monoclinic ordered In0.125Ga0.625Al0.25P (Pm), neutral hydrogen interstitial, 32-site supercell, all Δμ = 0 relative to the elemental phases | TM (remark: doubtful: it includes the strain energy of another functional's geometry) | ΔE_f 1.9 eV
TiMo3Se8 (Pmm2), neutral Se vacancy (site 3 of 4), 48-atom cell, from the pure elements | rVV10 | ΔE_f 2.8 eV
monoclinic NbTi3Zr2N6 (Pm), neutral antisite zirconium on the titanium sublattice (site 3 of 3), 24-site supercell, all Δμ = 0 relative to the elemental phases | r2SCAN | ΔE_f 0.2 eV
tetragonal ordered Hf0.5Zr0.25Ti0.25O2 (P-42m), neutral vacant oxygen site (3-fold site), 24-site supercell, all Δμ = 0 relative to the elemental phases | MACE-MPA-0 (machine-learned potential) | ΔE_f 5.2 eV
orthorhombic Ga5Ir6Hf (Immm), neutral hydrogen interstitial, 24-site supercell, all Δμ = 0 relative to the elemental phases | r2SCAN | ΔE_f 0.9 eV
hexagonal Sn3La5Br (P6_3/mcm), neutral antisite tin on the bromine sublattice, 36-site supercell, all Δμ = 0 relative to the elemental phases | r²SCAN+rVV10 | ΔE_f 3.2 eV
rhombohedral ordered CdS0.5Se0.5 (R3m), neutral vacant selenium site (site 1 of 4), 48-site supercell, all Δμ = 0 relative to the elemental phases | PET-MAD-S 1.6 (machine-learned potential) | ΔE_f 2.9 eV
TaNb2P3 (Cm), neutral Nb vacancy (site 4 of 4), 48-atom cell, from the pure elements | r2SCAN | ΔE_f 4.8 eV
orthorhombic BiFeO4 (Cmmm), neutral vacant bismuth site, 24-site supercell, all Δμ = 0 relative to the elemental phases | HSE06 (remark: doubtful: it includes the strain energy of another functional's geometry) | ΔE_f 10.5 eV
monoclinic ordered In0.5Ga0.5P0.5As0.5 (P2), neutral vacant phosphorus site (site 1 of 2), 24-site supercell, all Δμ = 0 relative to the elemental phases | r²SCAN+D4 | ΔE_f 2.8 eV
Ca2Sb2O7 (Fd-3m), neutral Ca-on-Sb antisite, 44-atom cell, from the pure elements | MACE-MPA-0 (machine-learned potential) | ΔE_f 1.5 eV
orthorhombic Zn5Pt5La2 (Pmmm), neutral vacant lanthanum site (next to 6 Pt and 12 Zn), 24-site supercell, all Δμ = 0 relative to the elemental phases | PBEsol | ΔE_f 4.3 eV
orthorhombic ordered ZnS0.25Se0.25Te0.5 (Pmm2), neutral antisite tellurium on the zinc sublattice (next to 2 Se and 2 Te), 32-site supercell, all Δμ = 0 relative to the elemental phases | MACE-MPA-0+D3(BJ) (machine-learned potential) | ΔE_f 2.5 eV
triclinic InCu3Ag (P-1), neutral antisite copper on the indium sublattice, 30-site supercell, all Δμ = 0 relative to the elemental phases | r2SCAN | ΔE_f 0.4 eV
Ge5Si7 (Pm), neutral Si vacancy (site 6 of 7), 24-atom cell, Si-rich | HSE06 (remark: doubtful: it includes the strain energy of another functional's geometry) | ΔE_f 3.3 eV
Hf2Co3Si4 (P21/c), neutral Co-on-Hf antisite, 36-atom cell, from the pure elements | SevenNet-l3i5 (machine-learned potential) | ΔE_f 2.5 eV
orthorhombic SnCdAsSb (I2_12_12_1), neutral antisite cadmium on the antimony sublattice, 32-site supercell, all Δμ = 0 relative to the elemental phases | HSE06 (remark: doubtful: it includes the strain energy of another functional's geometry) | ΔE_f 1.3 eV
Y2ScInN4 (Pmm2), neutral In interstitial, 32-atom cell, from the pure elements | vdW-DF3-opt2 (remark: doubtful: it includes the strain energy of another functional's geometry) | ΔE_f 8.5 eV
SnHf2MoS8 (C2/m), neutral Hf vacancy, 24-atom cell, from the pure elements | r²SCAN+SOC (remark: doubtful: it includes the strain energy of another functional's geometry) | ΔE_f 7.2 eV
monoclinic Al5InSb6 (Pm), neutral vacant antimony site (site 5 of 6), 24-site supercell, all Δμ = 0 relative to the elemental phases | LDA (remark: doubtful: it includes the strain energy of another functional's geometry) | ΔE_f 3.5 eV
tetragonal In2Ti4Hf2C (I4/mmm), neutral antisite indium on the titanium sublattice, 36-site supercell, all Δμ = 0 relative to the elemental phases | r²SCAN+SOC (remark: doubtful: it includes the strain energy of another functional's geometry) | ΔE_f 1.1 eV
TaW3N4 (Pmm2), neutral H interstitial, 32-atom cell, from the pure elements | PBEsol | ΔE_f 1.6 eV
rhombohedral PdTa2C (R-3m), neutral nitrogen interstitial, 28-site supercell, all Δμ = 0 relative to the elemental phases | HSE06 (remark: doubtful: it includes the strain energy of another functional's geometry) | ΔE_f 0.0 eV
Zr3Nb2Sn3 (P63/mcm), neutral Sn interstitial, 32-atom cell, from the pure elements | r2SCAN | ΔE_f 0.1 eV